Calculated properties

r²SCAN run on orthorhombic WMg₃N₄ (Pmn2₁, No. 31) finished: high-frequency dielectric constant ε∞ = 4.57, wavenumber of the lowest optical phonon at the Γ point = 124 cm^-1, maximum phonon frequency ω_max at Γ (with NAC) = 917 cm^-1, average frequency of the IR-active modes = 416 cm^-1
r2SCAN+U run on monoclinic Ti₂Cu₃LiO₆ (C2/m, No. 12) finished: high-frequency dielectric constant ε∞ = 6.27, wavenumber of the lowest optical phonon at the Γ point = 19 cm^-1, maximum phonon frequency ω_max at Γ (with NAC) = 773 cm^-1, frequency of the softest polar mode = 124 cm^-1, static birefringence Δn(0) = 2.04
r2SCAN+U run on tetragonal VO₅As (P4/n, No. 85) finished: high-frequency dielectric constant ε∞ = 4.41, min. optical phonon freq. = 120 cm^-1, maximum phonon frequency ω_max at Γ (with NAC) = 1077 cm^-1, largest principal refractive index = 2.19, max. principal BEC of V = 6.10 e
r²SCAN run on monoclinic SnCu₂CaGeTe₄ (Cm, No. 8) finished: high-frequency dielectric constant ε∞ = 18.24
r²SCAN run on CaTiO3 (R3c) finished: high-frequency dielectric constant ε∞ = 5.22, wavenumber of the lowest optical phonon at the Γ point = 107 cm^-1, maximum phonon frequency ω_max at Γ (with NAC) = 831 cm^-1, average frequency of the IR-active modes = 169 cm^-1; vs observed: CaTiO3 (Pnma): electronic permittivity 6 (300 K)
HSEsol run on triclinic AlHg₄Tl₂Cl₉ (P1, No. 1) finished: high-frequency dielectric constant ε∞ = 3.47, wavenumber of the lowest optical phonon at the Γ point = 10 cm^-1, maximum phonon frequency ω_max at Γ (with NAC) = 528 cm^-1
r²SCAN run on Sr17LaCoTi6Ge2O36 (I4mm) finished: high-frequency dielectric constant ε∞ = 4.58, wavenumber of the lowest optical phonon at the Γ point = 21 cm^-1, maximum phonon frequency ω_max at Γ (with NAC) = 708 cm^-1, static birefringence Δn(0) = 3.03, frequency of the softest polar mode = 124 cm^-1
r2SCANh run on TlTaO3 (Pm-3m) finished: high-frequency dielectric constant ε∞ = 6.30, wavenumber of the lowest optical phonon at the Γ point = -171 cm^-1, maximum phonon frequency ω_max at Γ (with NAC) = 656 cm^-1
HSEsol run on orthorhombic Al₃ZnAs₃S (Pmn2₁, No. 31) finished: high-frequency dielectric constant ε∞ = 7.59, maximum phonon frequency ω_max at Γ (with NAC) = 417 cm^-1
r2SCANh run on In2AlN3 (Cc) finished: high-frequency dielectric constant ε∞ = 5.87, wavenumber of the lowest optical phonon at the Γ point = 97 cm^-1, maximum phonon frequency ω_max at Γ (with NAC) = 754 cm^-1
r²SCAN run on rhombohedral Ga₂YLaO₆ (R3, No. 146) finished: high-frequency dielectric constant ε∞ = 4.41, wavenumber of the lowest optical phonon at the Γ point = 118 cm^-1, maximum phonon frequency ω_max at Γ (with NAC) = 712 cm^-1, average frequency of the IR-active modes = 187 cm^-1
r²SCAN run on orthorhombic ZrRb₂As₂ (Ibam, No. 72) finished: high-frequency dielectric constant ε∞ = 6.01